When Ir₂MoO₇ in P2₁ is calculated with r2SCAN+rVV10 (remark: the magnetic order is undecided), the total magnetic moment per atom is 0.01 μ_B/atom.
When C₂VW in P6₃/mmc (spin polarisation off) is calculated with DFT (r2SCAN), the modulus of elasticity in shear is 195 GPa and the Young's modulus is 494 GPa.
When MoMn3As3 in C2/m is calculated with r2SCAN+rVV10, the theoretical density is 7.07 g/cm³, the ΔE vs. competing phases is 37 meV atom⁻¹, the crystal binding energy relative to isolated atoms is 4.01 eV per atom and the density of states at the Fermi level is 0.38 per eV per atom.
We ran DFT (r2SCAN) on MoO₂Sc in P-1 and found that its formation enthalpy is -2.66 eV per atom.
When O₆PtSi₂ in I4/mmm is calculated with DFT (r2SCAN), the V/N is 15.9 Å3/atom.
When InRh₃Sc₂ in P-3m1 is calculated with PBEsol+DMFT at 600 K with a fixed double counting, the magnetic-ion PDOS normalized to the total DOS at the poorer DMFT gap edge (0 when the gap is absent or determined by a wide band) is 0.00 %.
We ran r2SCAN+U on orthorhombic gallium ferrite(001) (remark: may be polar) and found that its surface energy γ is 1.90 J/m2.
When Ca₅CoLiN₂Pd₃ in Pmm2 (double counting: fixed, bands: pbesol, kelvin: 600) is calculated with PBEsol+DMFT at 600 K with a fixed double counting, the magnetic-ion PDOS normalized to the total DOS at the poorer DMFT gap edge (0 when the gap is absent or determined by a wide band) is 0.00 %.
When B₂Fe₃ in P4/mbm is calculated with DFT (r2SCAN), the total magnetic moment per atom is 1.44 μ_B/atom.
We ran r2SCAN+U on O₆Ru₂V in P4₂/mnm (remark: the magnetic order is undecided) and found that its largest site-resolved magnetic moment is 0.93 Bohr magnetons, its μ_0M_s is 0.13 T, its absolute value of the spin polarization at EF is 69 % and its energy of the lowest non-ferromagnetic order relative to the ferromagnetic state is -97 meV per magnetic atom.
We ran DFT (r2SCAN) on indium disilicate in C2/m and found that its B0 is 171 GPa.
When AsSSe in C2/m is calculated with optB86b-vdW, the calculated band gap is 0.00 eV.
We ran DFT (r2SCAN) on the (71-1) surface of NaSrNi2Ti8N12 in C2/m and found that its surface energy γ is 1.03 J/m2.
When Zr2Re3Zn in P63/mmc is calculated with the RPA on the bulk modulus (on r2SCAN's orbitals), the RPA bulk modulus is 214 GPa.
When AlB₄Fe₂Mn₂(071) in Immm is calculated with DFT-PBEsol, the work function is 5.01 eV.
When Cs₄SiTe₄ in P-43n is calculated with SCAN, the theoretical density is 4.04 g/cm³.
When Al₂MnNiO₆ in R3 is calculated with r2SCAN+U, the B0 is 236 GPa.
We ran DFT (r2SCAN) on Fe₃Ge(20-21) in P6₃/mmc and found that its surface energy γ is 1.86 J/m2.
We ran PBEsol+DMFT at 600 K with a fixed double counting on Co₂LuTl in Pmma (double counting: fixed, kelvin: 600) and found that its magnetic-ion PDOS normalized to the total DOS at the poorer DMFT gap edge (0 when the gap is absent or determined by a wide band) is 0.00 %.
When AlNb₄O₁₀ in P4₂/mnm (double counting: following, bands: r2scan, kelvin: 600) is calculated with r2SCAN+DMFT at 600 K, paramagnetic, the PM-state E_gap (DMFT) is 0.0 eV, the DFT+DMFT mass enhancement factor is 1.34, the DMFT electronic specific heat coefficient per formula unit is 32.0 mJ/(mol K²), the maximum single-axis long-lived local moment of the paramagnetic phase from DMFT is 0.26 Bohr magnetons and the largest equal-time local moment ⟨m_z²⟩^(1/2) from dynamical mean-field theory (DMFT) is 1.38 Bohr magnetons.
When Co₂Ni in Pnma is calculated with DFT (r2SCAN), the B0 is 226 GPa.
When HfMoO4 in P-1 is calculated with r2SCAN+U, the V/N is 10.7 Å3/atom.
When As₂CaGe₂ in R-3m is calculated with DFT (r2SCAN), the total magnetic moment per atom is 0.00 μ_B/atom.
We ran DFT (r2SCAN) on ordered Sc₀.₈Ga₀.₂N in I4/m and found that its theoretical density is 4.81 g/cm³, its ΔE vs. competing phases is 142 meV atom⁻¹ and its crystal binding energy relative to isolated atoms is 6.02 eV per atom.